[a mean-field microkinetic model on optB88-vdW//rev-vdW-DF2 (worse than guessing on published processes)] thermal atomic layer deposition of iridium on Ir(211) from Ir(MeCp)(chd) with CH3OH as the co-reactant, doses: 10 Pa for 2 s then 100 Pa for 10 s, with 5 s purges, chd: 1,3-cyclohexadiene (remark: this model missed its lab check; every site acts as a step edge in the model; the precursor already loosens a ligand as it lands; the model has no sink for the precursor's carbon, so any that stays limits growth; unlimited, CVD-like growth from an endless supply of gas, with solid C favoured; not yet steady): net number of Ir atoms deposited per unit area per cycle at 200 °C = 0.73 atoms/nm²
[a mean-field microkinetic model on rev-vdW-DF2 (worse than guessing on published processes)] thermal IrSi ALD on IrSi(011) (Si termination, b < a < c) with IrCl(CO)3 precursor followed by Si2H6 co-reactant, doses: 10 Pa for 2 s then 100 Pa for 10 s, with 5 s purges (remark: this model missed its lab check; growth from the precursor alone may be false; the model has no sink for the precursor's carbon, so any that stays limits growth; some by-products' volatility is assumed; no growth of IrSi; that may be false, as this functional puts deposition too far uphill): net number of Ir atoms deposited per unit area per cycle at 100 °C = 0.00 atoms/nm², net number of Si atoms deposited per unit area per cycle at 100 °C = 0.00 atoms/nm²